We ran HSE06 on Ba3Sr4O7 (Immm) and found that its theoretical VBM–CBM gap is 3.85 eV. When tetragonal V₂HfO₆ (No. 136) is calculated with r2SCAN+U, the theoretical VBM–CBM gap is 0.84 eV. We ran HSE06 on trigonal Er₂O₂Se (No. 164) (remark: 4f levels left out) and found that its theoretical VBM–CBM gap is 3.10 eV. When LuSb3O9 (Cc) is calculated with r2SCAN+rVV10, the theoretical VBM–CBM gap is 1.90 eV. When AlSiTe3 (P-31m) is calculated with HSE06, the theoretical VBM–CBM gap is 1.69 eV. When monoclinic Mg₂TeO₅ (No. 15) is calculated with DD-RSH-CAM with spin-orbit coupling, the theoretical VBM–CBM gap is 6.43 eV. When elpasolite Cs2NaYF6 (Fm-3m) is calculated with HSE06, the theoretical VBM–CBM gap is 9.45 eV. We ran HSE06 on Gd3RuO7 (Cmc21) and found that its theoretical VBM–CBM gap is 2.16 eV. When monoclinic Sr₂CuO₆H₆ (No. 14) is calculated with r2SCAN+rVV10, the theoretical VBM–CBM gap is 1.97 eV. When tetragonal VAcO₄ (No. 88) is calculated with HSE06, the theoretical VBM–CBM gap is 4.88 eV. We ran HSE06 on tetragonal Al₂Ag₉Sr (No. 141) and found that its theoretical VBM–CBM gap is 0.00 eV. We ran r2SCAN on tetragonal CeNa₆O₅ (No. 107) and found that its theoretical VBM–CBM gap is 2.67 eV.